Computed values

crystal & space group & case & functional & result \\
\hline
orthorhombic Ge1 Ho1 Si1 & Cmcm & (061) surface & r2SCAN meta-GGA & work function 4.4 eV \\
tetragonal Al1 Cu2 In1 Te4 & I$\bar{4}$2m & temperature: 300 & r2SCAN+rVV10 & lattice thermal conductivity in its best direction at 300 K by the Boltzmann equation in r2SCAN 9.15 W/(m K); mean lattice thermal conductivity with one isotope of each element at 300 K by the Boltzmann equation in r2SCAN 8.78 W/(m K); share of the heat-carrying phonons' scattering that is by four-phonon collisions at 300 K by the Boltzmann equation in r2SCAN 17.0 %; free path beyond which half of the heat is carried at 300 K by the Boltzmann equation in r2SCAN 172.5 nm; lattice thermal conductivity along a at 300 K by the Boltzmann equation in r2SCAN 9.15 W/(m K); lattice thermal conductivity along b at 300 K by the Boltzmann equation in r2SCAN 9.15 W/(m K) \\
orthorhombic Cd1 K2 O2 & Pbcn & - & r2SCAN meta-GGA & electron-phonon coupling λ with 0.05 electrons per atom in r2SCAN 0.197; logarithmic mean energy of the phonons that couple with 0.05 electrons per atom in r2SCAN 23.8 meV; superconducting temperature by anisotropic theory with 0.05 electrons per atom in r2SCAN 0.0 K; superconducting temperature with 0.05 electrons per atom in r2SCAN 0.0 K \\
HgCd2S3 & Cmc21 & temperature: 300 & r2SCAN meta-GGA & lattice thermal conductivity in its best direction at 300 K by the Boltzmann equation in r2SCAN 1.77 W/(m K); mean lattice thermal conductivity with one isotope of each element at 300 K by the Boltzmann equation in r2SCAN 1.62 W/(m K); share of the heat-carrying phonons' scattering that is by four-phonon collisions at 300 K by the Boltzmann equation in r2SCAN 30.7 %; free path beyond which half of the heat is carried at 300 K by the Boltzmann equation in r2SCAN 23.1 nm; lattice thermal conductivity along a at 300 K by the Boltzmann equation in r2SCAN 1.48 W/(m K); lattice thermal conductivity along b at 300 K by the Boltzmann equation in r2SCAN 1.58 W/(m K) \\
chalcopyrite silver gallium telluride & - & (102) surface & r2SCAN meta-GGA & surface energy 0.3 J/m² \\
cubic Ca1 Cu4 In1 & F$\bar{4}$3m & (110) surface & r2SCAN meta-GGA & work function 3.7 eV \\
NaCl-type scandium monoselenide & - & (100) surface & DFT (PBEsol) & work function 3.3 eV \\
tetragonal Ga2 Sn1 Te1 & I$\bar{4}$2d & - & HSE06 hybrid DFT & computed band gap 0.7 eV \\
trigonal N1 Zr6 & P$\bar{3}$1m & (11$\bar{2}$1) surface & r2SCAN meta-GGA & work function 3.8 eV \\
tetragonal Ag1 B1 Se2 & I$\bar{4}$2d & - & r2SCAN+rVV10 & volume 19 Å³ per atom \\
tetragonal Hf2 Si2 Zr1 & P4/mbm & - & r2SCAN meta-GGA & root-mean-square Fermi velocity 3.73 10⁵ m/s; plasma frequency along a 3.50 eV; plasma frequency along b 3.50 eV; plasma frequency along c 4.10 eV \\
orthorhombic Al4 Bi2 O9 & Pbam & - & r2SCAN+rVV10 & shear modulus 80 GPa; Young's modulus 198 GPa \\